DFT results

Cd2Sn2As3P (C2), (001) surface by r²SCAN => ionization energy 4.8 eV
Ba8La15WO32 (R-3m), (02-21) facet by r²SCAN => ionization energy 2.4 eV
carbon disulfide (Cmce), (001) facet by r2SCAN+rVV10 => ionization energy 6.5 eV
CsBiSiS4 (P2_1/c), (100) facet by r2SCAN+rVV10 => ionization energy 4.0 eV
La2HfO5 (Pnma), (210) facet by r²SCAN => ionization energy 6.0 eV
rock-salt SnTe (Fm-3m), (100) surface by r²SCAN => ionization energy 4.2 eV
Sr2CdAs2 (Cmc2_1), (130) facet by r²SCAN => ionization energy 3.5 eV
SrCuP (P6_3/mmc), (10-12) facet by r²SCAN => ionization energy 2.9 eV